Computed values

Q: What does PBEsol+DMFT at 600 K with a fixed double counting give for Zr3Co8Cu (R3m)?
A: The magnetic ions' share of the states at the poorer edge of the gap by DMFT, taken as 0 if there is no gap or a wide band sets it is 0.00 %.

Q: What does r2SCAN give for BaGa4 (I4/mmm)?
A: The net moment is 0.00 μB/atom.

Task: estimate the r2SCAN result for Al2CS (I-42d).
Answer: density 2.67 g/cm³, energy above competing phases -23 meV/atom and cohesive energy 5.16 eV/atom

Task: estimate the r²SCAN+U result for the (100) surface of Rb2Ti4O9 (C2/m).
Answer: surface energy 0.32 J/m2

Task: estimate the r2SCAN result for YZnGa (P6_3/mmc).
Answer: volume 20.1 Å³/atom

Q: What does r2SCAN give for the (10-2) surface of Ca2CoIrO6 (P21/c)?
A: The surface energy is 1.22 J/m2.

Task: estimate the r2SCAN result for the (10-11) surface of W2Mn3Si (P63/mmc).
Answer: surface energy 2.83 J/m2

Q: What does r²SCAN+rVV10 give for LaCd3As3 (Ama2)?
A: The bulk modulus is 56 GPa.

Task: estimate the r²SCAN+D4 result for the (120) surface of dimorphite (As4S3).
Answer: surface energy 0.15 J/m2

Task: estimate the the RPA on the spins' coupling (on r²SCAN+U's orbitals) result for MnAs2O4 (P42/mbc).
Answer: lead of parallel spins by the RPA -50 meV per magnetic atom

Q: What does r²SCAN+rVV10 give for Rb2SnAs2Se6 (P-3)?
A: The calculated band gap is 0.82 eV.

Q: What does r2SCAN give for Fe2GaSi (P4/mmm) (remark: the magnetic order is undecided)?
A: The net moment is 0.07 μB/atom.

Q: What does r²SCAN+rVV10 give for AgZn2InTe4 (I-42m) (gap: HSE06, wavelength: 589, thickness: 500)?
A: The calculated Kane energy of the transition across the least direct gap is 7.35 eV.

Q: What does r2SCAN give for LiPrSb (P4/nmm)?
A: The energy of formation is -1.05 eV/atom.

Q: What does r2SCAN give for BaPd5 (P6/mmm)?
A: The volume is 19.3 Å³/atom.

Task: estimate the r2SCAN result for the (101) surface of SrCa(CO3)2 (Pmc2_1).
Answer: surface energy 0.79 J/m2